First-principles data

* NaMgSb (space group P4/nmm): HSE06 calculated band gap 1.58 eV
* 3C-SiC: r²SCAN bulk modulus 227 GPa; vs observed: bulk modulus 220 GPa (β)
* CuHg$_{2}$InSe$_{4}$ (space group Cm), Ga$_\text{i}$ defect: the study of a defect (r2SCAN+rVV10, against HSE06's band edges) defect's formation energy in mid-gap, under the growth that favours it 1.25 eV, interstitial's formation energy in mid-gap, from its element 0.16 eV
* KGe$_{26}$Te$_{27}$ (space group Fm$\bar{3}$m), spin polarization neglected: HSEsol calculated band gap 0.00 eV
* L12 Pd$_{3}$Sn(110) surface: LDA surface energy 1.86 J/m²
* ordered Mg$_{0.8}$Zn$_{0.2}$O (space group C2/m): r²SCAN formation energy -2.71 eV per atom
* Zr$_{3}$Hg(211) surface (space group Pm$\bar{3}$n): BEEF-vdW, on RPBE's structures adsorption energy of H by BEEF-vdW -1.00 eV
* Pd$_{2}$Cu$_{5}$ (space group C2/c): r2SCAN+rVV10 volume 12.4 Å³ per atom